Simulation summary

non-crystalline InGaZnO4, O atom (bonded to 2 In and 1 Ga; 3.97 Å from the defect) at interstitial H (charge +1; as a hydroxyl; nearest metals In at 2.5 Å, In at 2.7 Å, Ga at 2.7 Å, Ga at 2.9 Å and In at 3.1 Å) by LAK on r2SCAN geometries (remark: such values missed their lab check; a learned potential made the glass) → ¹⁷O C_Q 5.01 MHz
Zr-doped polar orthorhombic (Pca2_1) HfO2 with Zr on 75% of cation sites, the dopants filling adjacent cation planes normal to the polar phase's c axis in turn, stress-free, Zr24Hf8O64 cell, uniform polarization reversal with oxygen crossing the cation planes, through Pbcm by LDA (remark: not checked against measurements) → polarization switching barrier 139.7 meV per formula unit, energy difference between the reversed and initial states at fixed dopant positions 0.0 meV per formula unit, P_s = ΔP/2 along the c axis 66.4 μC/cm2
amorphous SiO2 structure of typical density obtained via bond-switching moves, one CH4 molecule, at one cell's bottleneck, in a ring of 7 Si and 7 O atoms, centred 2.22 Å from the nearest atom of the undisturbed glass, closest contact H to O 2.11 Å, at the transition state by r2SCAN+rVV10 (remark: the glass is a bond-switching model) → largest harmonic wavenumber of the guest species with the host immobilized 3320 1/cm, 2nd highest guest harmonic frequency in the frozen-host approximation 3260 1/cm, harmonic wavenumber ν̃ of the 3rd highest guest mode in a rigid glass matrix 3200 1/cm, ω_harm of the guest (4th highest mode, fixed host) 3100 1/cm, ω_harm of the guest (5th highest mode, fixed host) 1600 1/cm, ω_harm of the guest (6th highest mode, fixed host) 1560 1/cm
H–Si(110) (one Si–H bond per top-layer atom), surface Si atom (bonded to 3 Si, and to Si of the adsorbate; 0.2 Å above the adsorbate-free surface's top heavy atom) beside the adsorbed product of the step Si-H* + SiMe3(NMe2) → Si-SiMe3* + HNMe2, coverage 0.80 per nm² by PBEsol ΔSCF on r2SCAN+rVV10 geometries (remark: its lab check passed, but had no case like this; the product may have lower forms) → Si 2p3/2 binding energy (referenced to the vacuum level of the adsorbate-free surface, calibrated to one measured line) 104.05 eV, Si 2p3/2 binding energy shift relative to the substrate peak 0.02 eV
reaction Ru(dmbd)(CO)2* → Ru(CO)2* + dmbd* on Ru(10-11), dmbd: 2,3-dimethylbutadiene by harmonic transition-state theory on r2SCAN+rVV10//rev-vdW-DF2 (remark: the same calculation in rev-vdW-DF2 missed its lab check on barriers; DFT didn't follow the whole path) → log₁₀ of the forward rate constant k_f (s⁻¹) at 200 °C 7.2, log₁₀ of the forward rate constant k_f (s⁻¹) at 300 °C 8.1, log₁₀ of the forward rate constant k_f (s⁻¹) at 400 °C 8.7, 300 °C reverse rate constant per site at unit coverages, log10(k/s⁻¹) 2.6
SF6 adsorbed on fluorinated monoclinic HfO2(-111), with 18.3 F per nm², coverage 0.76 per nm², intact by r2SCAN+rVV10 (remark: the surface is metastable, as it has a lower form) → net charge of the adsorbed species by Bader partitioning 0.00 e, shift in the local vacuum level above the surface upon adsorption -0.23 eV
gas-phase reaction Al(N(CH3)2)2(iPr-amd) → AlH(N(CH3)2)(iPr-amd) + CH3NCH2, iPr-amd: N,N'-diisopropylacetamidinate by RPBE//PBE0-D3(BJ) (remark: not checked against measurements) → enthalpy change for the reaction at 298 K 111.4 kJ mol⁻¹